* gallium oxybromide in Pmmn, no. 59: LDA computed band gap 2.46 eV